La2NiRh3Si4 (space group P-4m2, #115) by DFT (r2SCAN) -> B_0 143 GPa